DFT results

With BEEF-vdW, we obtain for ordered Cu₂Zn₀.₅Cd₀.₅GeSe₄ (No. 38) a formation energy referenced to the Fmm2 phases of Cu₂ZnGeSe₄ and Cu₂CdGeSe₄ of 3.175 meV atom⁻¹.